MgF2 (110), ligand transfer F* + Si(CH3)4 → CH3* + SiF(CH3)3, which hands CH3 to a top Mg atom (originally bonded to 5 F), 1.58 nm² slab cell by r2SCAN+rVV10 -> C-Mg distance at the transition state (a bond that the reaction forms) 2.27 Å, Si-F distance at the transition state (a bond that the reaction forms) 1.93 Å, Si-C distance at the transition state (a bond that the reaction breaks) 2.48 Å, F-Mg distance at the transition state (a bond that the reaction breaks, shorter of two) 2.07 Å, F-Mg distance at the transition state (a bond that the reaction breaks, longer of two) 2.07 Å, lower bound on the transition state's imaginary frequency 346 cm-1